Computed values

With HSE12s, we obtain for the (110) face of CrCoO4 (No. 63) (13.4 Å thin film) (remark: doubtful: this k-mesh is coarse for a metal) an electron affinity χ of 4.0 eV. With DFT (LDA), we obtain for the (110) face of Al2GaP3 (No. 20) (5.2 Å thin film) an electron affinity χ of 4.3 eV. With DFT-r2SCAN, we obtain for the (11-20) face of MgKSbCl6 (No. 149) (10.0 Å thin film) an electron affinity χ of 3.7 eV. Calculations on the (010) face of BiInS2 (No. 12) (7.4 Å thin film) with DFT-HSE06 yield an electron affinity χ of 4.4 eV.